When PbGe4 in R-3m is calculated with DFT-r2SCAN, the computed bandgap energy is 0.00 eV. When ordered CuInSe1.75S0.25 in Imm2 (-2.4% uniaxial strain along [010]) is calculated with DFT-PBEsol, the volume per atom is 23.5 Å3/atom. When Ba4NiAu in C2/m is calculated with MACE-MPA-0 (machine-learned potential), the ΔE_f is -0.23 eV per atom. We ran DFT-PBEsol on RaAgSCl in P4/nmm and found that its ε(0) is 19.2.